Calculated properties

Hf3V2S10 (space group P-3m1, No. 164) | DFT-LDA (remark: doubtful: it includes the strain energy of another functional's geometry) | formation energy -1.54 eV/atom
HgMnS2 (space group Cm, No. 8) | RPBE (remark: doubtful) | hole mass (harmonic mean over directions) 1.300 m_e
Pd7Ge2Si2 (space group P3m1, No. 156) | GGA-PBEsol | formation energy -0.46 eV/atom
ZrMoCN (space group R3m, No. 160) | r²SCAN | formation energy -0.87 eV/atom
InGaB2N4 (space group I-4), at 10 GPa | GGA-PBEsol | lattice constant a 4.266 Å | lattice constant c 7.534 Å | density 6.350 g/cm³ | mean distance to the nearest neighbour 1.690 Å | mean distance from the B site to its 4 nearest neighbours 1.586 Å
AgAl3 (space group I4/mmm, No. 139) | GGA-PBEsol | volume 16.4 Å³/atom
Cs2InGaSe4 (space group I-42m) | GGA-PBEsol | calculated smallest direct gap 1.879 eV
CoAgAl (space group P3m1), +2.4% biaxial strain in the (0001) plane | EAM (force field) | volume 15.3 Å³/atom